C on Si's site with added F near the interface of SiO2 on the polar faces of 4H-SiC, 0.8 Å into the 4H-SiC from interface 1, the Si face, (0001), of 4H-SiC against SiO2 by r²SCAN (remark: one site in one model; not checked against measurements) -> energy required to remove the F atom to a free neutral atom at fixed defect charge 0 5.36 eV, energy required to remove the F atom to a free neutral atom at fixed defect charge -1 4.11 eV, energy released on binding a free F atom with the Fermi level in the middle of the 4H-SiC band gap 5.36 eV, fluorine binding energy referenced to the isolated atom in the n-type limit (Fermi energy at the CBM of 4H-SiC, positive if favorable) 5.13 eV
V_O–F complex near the a-Al₂O₃/a-SiO₂ interface, z = 2.1 Å into amorphous Al₂O₃, with z = 0 at interface 1 by HISS (remark: one site in one model; an unsure charge correction; a lower structure may be missing; not checked against measurements) -> detachment energy of fluorine as a free atom when the Fermi level lies at the valence band edge of amorphous Al₂O₃ 2.17 eV, energy gain on capture of a free F atom (positive if bound), Fermi level at the centre of the a-Al₂O₃ gap 5.42 eV
O vacancy with added F near the SiO₂/Si(001) interface (model 2), located in Si, interface 1 at a distance of 0.8 Å by HSE (remark: one site in one model; not checked against measurements) -> energy required to remove F as a free atom with E_F at the top of the Si valence band 4.51 eV, F binding energy with respect to the isolated atom, Fermi energy at the centre of the Si band gap (positive if binding is favourable) 3.95 eV, E_b vs. free F atom (E_F = E_C of Si, positive if bound) 4.15 eV
N_O + F near the interface of amorphous SiO₂ on amorphous InGaZnO₄, z = 3.0 Å into amorphous InGaZnO₄, with z = 0 at interface 1 by HISS (remark: one site in one model; its depth differs with its charge; not checked against measurements) -> energy required to remove the F atom to a free neutral atom at fixed defect charge -1 2.17 eV